Computed values

ordered Hf0.5Zr0.5O2 (space group Pc), Rh_Hf center, polar orthorhombic phase, Hf and Zr in alternate (001) planes, charge 0, spin 1/2, about C1 symmetry, nucleus: Zr with 7 O at 2.08 to 2.30 Å, 3.65 Å from the atom with the most spin; DFT-HSE06 (remark: not checked against measurements); quadrupole interaction constant eQV_zz/h for zirconium-91 26.4 MHz; nuclear quadrupole coupling asymmetry η 0.30
monoclinic ZrO2, F_O–N_O complex, charge -1, spin 1/2, on the O site with 4 Zr at a mean 2.21 Å and the O site with 3 Zr at a mean 2.09 Å, about C1 symmetry, nucleus: Zr with 7 O at 2.06 to 2.30 Å, 5.7 Å from the atom with the most spin; DD-PBE0 on HSE06 geometries (remark: not checked against measurements); quadrupole interaction constant eQV_zz/h for zirconium-91 -24.1 MHz
ZrSiO4 (space group I4_1/amd), Al_Si–N_O complex, charge +3, spin 1/2, about C1 symmetry, nucleus: Zr with 8 O at 2.02 to 2.44 Å, 3.31 Å from the atom with the most spin; PBEsol on HSE06 geometries; quadrupole interaction constant eQV_zz/h for zirconium-91 -35.4 MHz; integrated spin magnetization in the atom's Voronoi volume 0.024 electrons